Computed values

| compound | space group | case | functional | calculated band gap [eV] | experiment |
|---|---|---|---|---|---|
| ordered Hf0.5Zr0.5S2 | C2/m | -4.5% [010] uniaxial strain | HSE06+D3(BJ) | 1.2 | - |
| dititanium carbide | P-3m1 | - | optB88-vdW | 0.0 | - |
| ordered AlP0.5As0.5 | Pmc21 | - | DFT-HSE06 | 2.4 | - |
| InAlN2 | R-3m | - | DD-PBE0 | 2.9 | Al0.5In0.5N (alloy, wurtzite, P63mc): optical gap = 2.56 eV (film, sputtered on sapphire, degenerate n-type 10^20-10^21 cm-3, Burstein-Moss shifted) |
| TiAl5 | Amm2 | - | WC | 0.0 | - |
| SnHfSi2O8 | Cmm2 | at the lattice parameters of SnGeSi2O8 | RS-DDH | 6.1 | - |
| cotunnite (plumbous chloride) | - | at 4 GPa | DD-r2SCANH | 5.2 | PbCl2 (orthorhombic, Pnma) at ambient pressure: band gap = 4.86 eV (5 K, from n=1 and n=2 excitons, assumed hydrogenic, exciton series) |
| Mg2Zn2STe3 | Pmm2 | - | GW (G0W0 from r2SCAN) | 2.5 | - |
| ScIrCoAl | I-4m2 | - | r2SCAN+rVV10 | 0.0 | - |
| KIn2Cu3P2 | R-3m | - | DFT-r2SCAN | 0.0 | - |
| ordered Ga0.5Al0.5N | R3m | - | DFT-HSE06 | 4.0 | - |
| Ca2PtO4 | Cmmm | - | DFT-HSE06 | 3.1 | - |
| CdNSe2S | P-1 | - | DFT-r2SCAN | 0.0 | - |
| RbHgBiBr5Cl | P1 | - | DFT-r2SCAN | 2.9 | - |
| rhombohedral tetraaluminium tricarbide | - | +2% [11-20] uniaxial strain | RS-DDH | 1.9 | unstrained Al4C3 (R-3m): band gap = 2.0 eV (approximate value) |
| Sn2Pt2S7Te | Cm | applied [001]–[010] shear of +5.4% | HSEsol | 1.0 | - |
| TaNiGa | P-62m | - | PBEsol+DMFT | 0.0 | - |
| Na2InGaH4 | Amm2 | - | DFT-PBEsol | 0.9 | - |
| mercuric cyanamide | P21/c | (010) in-plane biaxial strain of +3%, no out-of-plane cell relaxation | r2SCAN+rVV10 | 2.2 | - |
| LaGa2AlSb4 | C2/m | - | DFT-HSE06 | 0.0 | - |
| VNbMoP3 | R3 | - | OFR2 | 0.0 | - |
| AgCu2 | I4/mmm | - | DFT-HSE06 | 0.0 | - |
| ZrSnSe2Te2 | P2/m | - | M06-SX | 0.0 | - |
| Mg2CdI6 | C2/m | - | SCAN0 | 4.5 | - |